Simulation summary

With r2SCAN on HSE06 geometries, we obtain for Na incorporated on the Ga sublattice in zinc-blende GaAs (charge -1, spin 1/2, about C3v symmetry, nucleus: Na with 4 As at 2.65 to 2.68 Å, part of the defect, 2.68 Å from the atom with the most spin) a ²³Na nuclear quadrupole coupling constant of 0.94 MHz and a local spin population from Voronoi analysis of 0.063 electrons.
With HSE06, we obtain for a Na–Al defect pair (Na_{i}–Al_{Si}) in α-quartz SiO2 in P3_221 (charge -1, spin 1/2, about C1 symmetry, nucleus: Na with 6 O at 2.19 to 2.43 Å, part of the defect, 2.7 Å from the atom with the most spin) (remark: this charge is never the stable one) a ²³Na nuclear quadrupole coupling constant of -4.09 MHz, an EFG asymmetry (V_xx − V_yy)/V_zz of 0.65, a local spin population from Voronoi analysis of 0.003 electrons and a local s-channel spin population (PAW-sphere projection) of 0.001 electrons.
With r2SCAN on HSE06 geometries, we obtain for Na on Mg's site next to Na on Mg's site in MgO in Fm-3m (charge 0, spin 1, about D2h symmetry, nucleus: Na with 6 O at 2.20 to 2.30 Å, part of the defect, 2.3 Å from the atom with the most spin, mean of 2 alike) (remark: HSE06, which gave the structure, may spread the hole too far) a ²³Na nuclear quadrupole coupling constant of -2.58 MHz and a local spin population from Voronoi analysis of 0.006 electrons.